Computed values

## rutile TiO2, point defect W_Ti, charge 0, spin 1, about Cs symmetry, nucleus: Ti with 6 O at 1.93 to 2.00 Å, 3.56 Å from the atom with the most spin
r2SCAN on HSE06 geometries results
remark: hardly checked against measurements for such a metal; much of the isotropic part may be the PAW potential's error; the orbital term is left out, and may be large; in a test radical the isotropic part was over 25% off the all-electron value
isotropic ⁴⁷Ti hyperfine coupling a: -6.34 MHz